At the LDA level, GaVO4 in Cmmm shows an electron effective mass m* of 0.72 m_e.